Computed values

| compound | symmetry | case | functional | remark | highest-frequency Γ mode without LO–TO splitting [cm⁻¹] |
|---|---|---|---|---|---|
| VZr2CN2 | Immm | - | PET-OMat-S (machine-learned potential) | without LO-TO splitting | 662 |
| Ca3GeO | Pm-3m, no. 221 | in the Ca3PbO lattice | PBEsol | without LO-TO splitting | 286 |
| GeHfN2 | R-3m | - | PBE | without LO-TO splitting | 551 |
| Ta2WN3 | P-62m, no. 189 | - | MACE-MPA-0 (machine-learned potential) | without LO-TO splitting | 490 |